Computed values

Ni (Fm-3m), Ti on Ni's site by RPBE => local moment on the solute -0.3 μB, change in the total moment from the defect -3.7 μB
clean ruthenium (0001) surface, reaction Hf(NMe2)4 → C8H23HfN4* + H* (by C-H scission; Hf(NMe2)4 = tetrakis(dimethylamido)hafnium) at a full inhibitor layer of 2,2,6,6-tetramethyl-3,5-heptanedione (enol) (bound by Hthd → C11H19O2* + ½ H2; 1.9 per nm²), less one molecule per cell,, 1.57 nm² periodic slab model by optB88-vdW//r2SCAN+rVV10 (remark: not checked against measurements) => transition-state energy (relative to the separated reactants) -0.93 eV, activation barrier (from the adsorbed state) 0.46 eV, shift of the transition-state energy by the inhibitor (inhibited less uninhibited surface, each at its best site) 1.80 eV, reaction energy (from the separated reactants to the adsorbed products) -1.32 eV
bare Si(100), with buckled dimers (p(2×2)), C atom (in C2H6N; bonded to 3 H and N; one of 2 alike) of the adsorbed product of the step SiMe3(NMe2) → SiMe3* + NMe2*, coverage 0.85 per nm² by r2SCAN on r2SCAN+rVV10 geometries (remark: the product may have lower forms) => Bader charge of C (ground state) 0.37 e, Bader charge of C (with the core hole, counting its charge) -0.76 e, adsorbate's gain of Bader electrons with the core hole (which overstates the charge transfer) 0.13, range of the initial-state C 1s shifts over the like atoms (highest less lowest) 0.13 eV
Kr + Rh system (two neutral atoms in free space), lowest electronic state found, head-on collision, vs. center-of-mass energy by scalar-relativistic MP2 (remark: not checked against measurements) => distance of closest approach (at 1 eV) 2.032 Å, distance of closest approach (at 3 eV) 1.868 Å, distance of closest approach (at 10 eV) 1.638 Å, distance of closest approach (at 30 eV) 1.400 Å, distance of closest approach (at 100 eV) 1.133 Å, distance of closest approach (at 300 eV) 0.901 Å
Si28B6P4O75 glass (a borophosphosilicate with Si, B and P in the atomic proportions 14:3:2), reaction B-O + H2O → B-OH + H-O of one molecule with one B-O bond, encounter complex before reaction at one bond taken as typical, 1.37 Å long, attacked B 3-fold coordinated by O, leaving O attached to 1 B and 1 Si at 138° from the bond by r2SCAN+rVV10 (remark: the glass is a bond-switching model) => distance from the attacked B to the leaving O 1.38 Å, distance from the attacked B to the molecule's O 2.82 Å, distance from the molecule's O to the transferred H 0.97 Å, distance from the leaving O to the transferred H 4.07 Å
In impurity at the Sigma 3 (111) symmetric tilt boundary about [1-10] in bcc Mo, Γ = 1/0.69 atoms/nm² by r2SCAN meta-GGA (remark: only its sign was checked against measurements) => Rice-Wang change in the work of separation per solute atom (negative if embrittling) (solute at its most stable site on either fracture surface) -1.17 eV, change in the work of separation per area (solute at its most stable site on either fracture surface) -0.27 J/m²
gaseous SiCl2(CO), name: carbonyldichlorosilicon by ωB97M-V//ωB97X-D3(BJ) => change in the cation's energy on relaxing from the neutral's geometry -0.86 eV, change in the anion's energy on relaxing from the neutral's geometry -0.97 eV
zinc-blende GaP (F-43m), interstitial Ga, charge +1, atom: Ga with 4 P at 2.30 to 2.46 Å and 1 Ga at 2.57 Å, bonded to the defect's own Ga by HSE06 ΔSCF on r2SCAN geometries (remark: such values missed their lab check, which had only other elements) => core-level Ga 2p binding-energy shift (relative to the perfect crystal) 0.49 eV
PtPb (P63/mmc) by r2SCAN + Boltzmann transport (remark: this method missed its lab check) => phonon-limited resistivity at 673 K (along a) 28.7 μΩ cm, phonon-limited resistivity at 673 K (along c) 59.6 μΩ cm, phonon-limited resistivity at 673 K (averaged over directions) 34.7 μΩ cm
clean Si0.25Ge0.75(001)-2×1, band of the umbrella of SiH3 bonded to Si (one mode per cell) at the reacting site after the step SiH4(g) → SiH3* + H* (at the two atoms of one dimer (bare Si and bare Si)), slab model with a cell area of 2.5 nm² by DFT (PBEsol) (remark: not checked against measurements; the product may have lower forms; rough, from few k-points) => infrared intensity (per cell, summed over both in-plane directions) 180 km/mol
gaseous AlBr3, 10 Pa partial pressure, N2 buffer gas at 100 Pa by unimolecular rate theory on CCSD(T)//PBE0-D3(BJ) (remark: the same calculation in ωB97M-V missed its lab check on main-group rates) => log10 of an upper bound on the total one-step unimolecular decomposition rate in s⁻¹ (100 °C) -42.6, log10 of an upper bound on the total one-step unimolecular decomposition rate in s⁻¹ (200 °C) -30.9, log10 of an upper bound on the total one-step unimolecular decomposition rate in s⁻¹ (300 °C) -23.4, log10 of an upper bound on the total one-step unimolecular decomposition rate in s⁻¹ (400 °C) -18.1
a shorted capacitor of polar (Pca21) Hf0.5Zr0.5O2 (111) between Ru(0001) electrodes, 6 cation planes thick, ordered alloy, hcp Ru strained to fit the film, abrupt single-domain model, polarization counted from cubic fluorite, with 1/2 O added for each outermost cation at its top interface, polarized toward the top interface, at the interface that the polarization points toward by r2SCAN+rVV10 (remark: not checked against measurements) => areal density of contacts from the film's O to the electrode's Ru 15.5 per nm², shortest length of contacts from the film's O to the electrode's Ru 1.94 Å, mean length of contacts from the film's O to the electrode's Ru 2.14 Å, areal density of contacts from the film's Hf to the electrode's Ru 15.5 per nm², shortest length of contacts from the film's Hf to the electrode's Ru 3.01 Å, mean length of contacts from the film's Hf to the electrode's Ru 3.54 Å
the aqueous cleavage of the Si-O bond of Si(OH)2-O in the ring Si(OH)2O(SiH2O)4 (a cluster model of SiO2) by OH⁻, 3 further explicit waters, etchant at 1 mol/L, associative path by ωB97M-V/C-PCM//B3LYP-D4 (remark: this method missed its lab check) => Gibbs energy barrier at 25 °C (largest rise from the reactants or any minimum reached first) 56.9 kJ/mol, log10 of the Eyring rate per bond in s⁻¹ (25 °C, 1 mol/L of etchant) 2.8
beta-Si3N4 (P63/m), Y on Si's site, charge -1, no free-carrier scattering, 1e20 defects/cm³, averaged over directions by HSE06 (partly with r2SCAN force constants) + T-matrix and Boltzmann transport (remark: the same calculation in r2SCAN missed its lab check on dopants that give free carriers; the defect's scattering is probably a little low; this method makes the pure crystal's conductivity far too high; a defect's relative effect may be much too large) => reduction of the lattice thermal conductivity at 300 K 73 %
wurtzite ZnO (P63mc), V on Zn's site, charge +3, no free-carrier scattering, 1e20 defects/cm³, averaged over directions by PBEsol (partly with r2SCAN force constants) + T-matrix and Boltzmann transport (remark: the same calculation in r2SCAN missed its lab check on dopants that give free carriers; the defect's scattering is probably a little low) => lattice thermal conductivity at 300 K (free paths limited by boundaries to 20 nm) 7.03 W/(m K), lattice thermal conductivity at 300 K (free paths limited by boundaries to 100 nm) 11.5 W/(m K), lattice thermal conductivity at 300 K (free paths limited by boundaries to 1000 nm) 18.0 W/(m K)
wurtzite GaN with Ca on 8.33% of the cation sites and Sn on 8.33% of the cation sites, stress-free, one quasi-random Ga40Ca4Sn4N48 cell by r2SCAN+rVV10 (remark: not checked against measurements) => static permittivity perpendicular to c (at fixed strain) 10.30, static permittivity along c (at fixed strain) 11.80
monoclinic HfO2, Hg_Hf defect, lowest-energy configuration for each charge state by DD-r2SCAN (remark: not checked against measurements) => lowest principal value of the elastic dipole (positive if it expands the crystal) (charge -2, Fermi level at the valence band top) 9.7 eV, middle principal value of the elastic dipole (positive if it expands the crystal) (charge -2, Fermi level at the valence band top) 13.4 eV, highest principal value of the elastic dipole (positive if it expands the crystal) (charge -2, Fermi level at the valence band top) 20.6 eV
Sr + Cd system (two neutral atoms in free space), lowest electronic state found, unrestricted calculation by scalar-relativistic ωB97M-V (remark: unlike r2SCAN's) => net number of unpaired spins (2.4 Å apart) 0.00, net number of unpaired spins (2.6 Å apart) 0.00
CH3CCH adsorbed on Si-terminated IrSi(011) (axes b < a < c) by RPBE//rev-vdW-DF2 (remark: the same calculation in rev-vdW-DF2 missed its lab check on binding energies) => harmonic free energy of adsorption at 10 Pa (200 °C) 0.07 eV, harmonic free energy of adsorption at 10 Pa (300 °C) 0.34 eV, harmonic free energy of adsorption at 10 Pa (400 °C) 0.62 eV
HfO2 in the tetragonal P42/nmc structure with Mg replacing 6.25% of the cations, charge-balanced by vacancies on 3.12% of the O sites, εxx = εyy = 0% referred to the polar phase's (001) plane, this phase's own lowest-energy orientation, one SQS realization, Hf30Mg2O62 by DFT (PBEsol) (remark: not checked against measurements; the tetragonal cell is distorted, and is tetragonal only on average) => theoretical band gap (counting any defect levels) 4.26 eV
Cl loss from SiCl4* to give SiCl3* and Cl* on the Si-terminated (111) facet of C54-type TiSi2 already carrying 8.8 Si adatoms per nm², periodic surface cell of 1.36 square nanometres by RPBE//rev-vdW-DF2 (remark: DFT didn't follow the whole path; the reactant is unbound in this method, so this means little) => activation barrier from the adsorbed reactant 1.01 eV
gaseous Ti(NHMe)4, name: tetrakis(methylamido)titanium by ωB97X-D3(BJ) => Hirshfeld charge on the Ti atom 0.53 e, least positive Hirshfeld charge on one methylamido ligand -0.14 e, most positive Hirshfeld charge on one methylamido ligand -0.12 e
bulk FeCl2 (C2/m), etch reaction FeCl2(s) + 2 PMe3(g) → FeCl2(PMe3)2(g) by RPBE//r2SCAN+rVV10 (remark: only r2SCAN+rVV10 has a lab check's verdict) => overall reaction energy per atom removed -1.17 eV
GaAs, Mn_i defect, at the lowest point of the migration energy curve by r2SCAN meta-GGA (remark: this method missed its lab check) => isotropic principal value of the elastic dipole (positive if it expands the crystal) (charge +2, Fermi level at the valence band top) 8.3 eV
single Na atom on suspended single-layer GaS with one V_S in the top face by rev-vdW-DF2 on r2SCAN+rVV10 geometries (remark: not checked against measurements) => barrier to pass through the sheet from where it lands (from above) 2.95 eV, barrier to pass through the sheet from where it lands (from below) 3.15 eV
interstitial Zn atom in hydrogenated amorphous carbon (a-C:H) containing 36 at.% H, net charge 0, mean of per-cell minimum-energy sites by PBEsol on r2SCAN geometries (remark: not checked against measurements; the glass is a bond-switching model; the glass settled further in some cells) => solution energy (against bulk Zn) 1.92 eV, solution energy (against a free Zn atom) 0.34 eV
AgMo6Te6 (C2/m), r2SCAN structure, axes b < c < a by LAK (remark: without dispersion, so weakly bound layers or chains may lie too far apart) => mean Fermi velocity 2.43 ×10⁵ m/s
aqueous species CrF(OH)3(H2O)2⁻, quartet state, octahedral geometry by B3LYP-D4/C-PCM with no outer waters => highest harmonic wavenumber 3825 cm-1
gas-phase dissociation BMe(OEt) → B(OEt) + CH3 by B2GP-PLYP-D3(BJ)//ωB97X-D3(BJ) (remark: not checked against measurements) => bond dissociation energy at 0 K 2.39 eV
amorphous indium-gallium oxide (1:2 In:Ga), In atom (bonded to 5 O; 3.56 Å from the defect) at an O vacancy holding two H (charge 0; as two H on metals; the missing O was bonded to 4 Ga; nearest metals Ga at 1.6 Å, Ga at 2.1 Å, Ga at 2.3 Å, Ga at 2.3 Å and Ga at 3.2 Å) by r2SCAN meta-GGA (remark: not checked against measurements; a learned potential made the glass; with the core hole its sign may differ) => initial-state In 1s binding-energy shift (relative to its element's mean in the defect-free film) -0.10 eV, initial-state In 1s binding-energy shift (relative to the same atom without the defect) -0.06 eV
NiSi (Pnma), free-standing 0.77 nm thick (100) film, 12-atomic-layer slab, Si-terminated on both sides, unrelaxed spacing of 0.87 Å to the subsurface Ni layer, ordered O adlayer of 5.4 atoms/nm² on the top surface by r2SCAN meta-GGA (remark: not checked against measurements) => adsorption energy per O atom (against ½ O2, negative if bound, without zero-point energy) -3.25 eV
a-InGaZnO4 (cooled at 3 K/ps) with interstitial O, charge -2, as an oxide ion, with O bonded to Zn at 1.95 Å, Zn at 1.99 Å, Zn at 2.09 Å, In at 2.20 Å by r2SCAN meta-GGA (remark: a learned potential made the glass) => highest harmonic wavenumber of the defect's atoms, with the host held 528 cm-1, Bader charge of that O -1.27 e